MS2 predicts that tetragonal PtCuAl4 [I422, no. 97] has a density of states within about 0.2 eV of the Fermi level of 0.378 states/eV per atom.
DFT (LDA) predicts that the (110) surface of AlFe2Si [Fm-3m] (5.9 Å film) (remark: doubtful) has a density of states within about 0.2 eV of the Fermi level of 1.448 states/eV per atom.
DFT-r2SCAN predicts that monoclinic PdNi4 [C2/m, no. 12] has a density of states within about 0.2 eV of the Fermi level of 1.293 states/eV per atom, a spin polarisation near the Fermi level of -78.78 % and a largest spin moment on one atom of 0.801 μB.
DFT-PBEsol gives the (010) surface of VMo3 [Cmmm] (4.4 Å film) a density of states within about 0.2 eV of the Fermi level of 1.118 states/eV per atom.
vdW-DF2 predicts that hexagonal Ti2PBr(11-20) [P-6m2, no. 187] (10.1 Å thick) has a density of states within about 0.2 eV of the Fermi level of 0.852 states/eV per atom.
DFT-r2SCAN gives a (010) film of FeNiB2 (about 9 Å thick (on the ordered crystal's own axes), with Co for the outermost Fe) a density of states within about 0.2 eV of the Fermi level of 0.444 states/eV per atom.
DFT (LDA) predicts that C40 niobium disilicide(0001) [P6422, no. 181] (11.0 Å thick) has a density of states within about 0.2 eV of the Fermi level of 0.789 states/eV per atom.
DFT (LDA) predicts that TiSi2-type titanium digermanide(100) (7.4 Å thick) has a density of states within about 0.2 eV of the Fermi level of 0.842 states/eV per atom.